DFT results

Task: estimate the PBEsol result for tetragonal ordered Sn₀.₅Ge₀.₅Se₂ (I4̄).
Answer: calculated band gap 1.33 eV

Q: What does PBE give for tetragonal AgIr (P4/mmm) ((1,1) superlattice)?
A: The calculated band gap is 0.00 eV.

Task: estimate the vdW-DF result for a sheet of MoSeTe.
Answer: calculated band gap 1.05 eV

Q: What does LDA give for a freestanding sheet of SSeSn (two monolayers in the same orientation, sulfur above selenium)?
A: The calculated band gap is 0.45 eV.

Task: estimate the HSE06@PBE result for a sheet of SnS2 (two layers, parallel, S over S).
Answer: calculated band gap 2.28 eV

Task: estimate the PBE0@PBE result for a freestanding sheet of BiSbSe₂Te (2L, θ = 180°, Se atop Te).
Answer: calculated band gap 1.56 eV

Q: What does r²SCAN give for BaSrHf2O6 (P4/mmm)?
A: The calculated band gap is 4.21 eV.

Task: estimate the HSE06 result for a freestanding sheet of GeSb₂Te₄ (GST124) (bilayer, 180° twist, Te above subsurface Te) (remark: doubtful: the gap is so narrow that the bands may be crossed or inverted).
Answer: calculated band gap 0.05 eV

Q: What does LAK give for trigonal AlCu₂InO₄ (P3m1) ((1,1) superlattice)?
A: The calculated band gap is 0.00 eV.

Task: estimate the HSE06 result for a sheet of In2SeS (two layers, turned 180°, Se over a hollow).
Answer: calculated band gap 1.94 eV

Task: estimate the rSCAN result for a sheet of Bi2Te2Se (two layers, turned 180°, Te over Te).
Answer: calculated band gap 0.94 eV

Q: What does PBE+D3(BJ) give for a freestanding sheet of Bi₂Se₂Te (bilayer, 0° twist, Se atop Se)?
A: The calculated band gap is 0.90 eV.

Task: estimate the PBEsol result for monoclinic NbSc₂Si₄V (Pm) ((1,1) superlattice).
Answer: calculated band gap 0.00 eV

Q: What does PBEsol give for orthorhombic PbTiO₃ (lead titanate) (Amm2)?
A: The calculated band gap is 1.83 eV.

Q: What does PBEsol+D3(BJ)+SOC give for a freestanding sheet of CuI (copper(I) iodide) (bilayer, 0° twist, I atop I)?
A: The calculated band gap is 1.50 eV.

Task: estimate the GW (G₀W₀@PBE) result for trigonal LiAlS₂ (lithium aluminum disulfide) (P3m1).
Answer: calculated band gap 3.19 eV

Q: What does LDA give for hexagonal ordered W₀.₅Mo₀.₅Co₃ (P6̄m2)?
A: The calculated band gap is 0.00 eV.

Q: What does GW (G₀W₀@PBE) give for zinc-blende gallium arsenide (F4̄3m)?
A: The calculated band gap is 1.33 eV.
Experiment gives it a band gap of 1.43 eV (zincblende).

Task: estimate the PBE result for InGaAl2As3Sb (P1) (1 + 1 superlattice).
Answer: calculated band gap 0.75 eV

Q: What does HSE06@PBE give for monoclinic ordered GaAs₀.₅P₀.₅ (P2₁/m) ((2,2) superlattice)?
A: The calculated band gap is 1.03 eV.
As measured, GaAs0.5P0.5 (alloy, F-43m) has a band gap of 2.05 eV.

Task: estimate the PBE result for HfVCN (P4/mmm) (remark: doubtful).
Answer: calculated band gap 0.00 eV

Q: What does PBE give for orthorhombic MoTaZr (Cmmm) ((1,1) superlattice)?
A: The calculated band gap is 0.00 eV.

Q: What does LDA give for a sheet of ScSbSe2Te?
A: The calculated band gap is 0.59 eV.

Q: What does PBE give for orthorhombic BiO₆Pb₂Ta (Amm2)?
A: The calculated band gap is 1.59 eV.